Task: estimate the r2SCAN result for ordered Sr0.5Ca0.5S [P4/mmm, No. 123].
Answer: bulk elastic modulus 56 GPa

Q: What does PET-OMAD-S (machine-learned potential) give for HfZr2N3 [C2/m, No. 12] (ordered, space group C2/m, 44% unlike pairs)?
A: The bulk elastic modulus is 250 GPa.